- o-HfO₂ [Pca2₁], native O interstitial, total magnetic moment 1 μB for q = -1 and 0 μB for q = -2: DD-r2SCAN (remark: one charge is never the lowest (negative U)) mass-weighted displacement ΔQ between the charge states (-1/-2) 3.64 amu^½ Å, largest displacement of an atom between the charge states (-1/-2) 0.28 Å
- α-quartz SiO2(10-10) with 7.6 vicinal silanols per nm², etch step (*O)2SiF2 + HF(g) → (*O)SiF3 + *OH (HF breaking the Si-O back bond, with a neighbouring group of the surface as the proton's relay; once the site has reacted with 1 HF), 1.31 nm² cell: r2SCAN+rVV10 length of the new Si-F bond in the product 1.57 Å, length of the new O-H bond in the product (shorter of two) 0.97 Å, length of the new O-H bond in the product (longer of two) 0.98 Å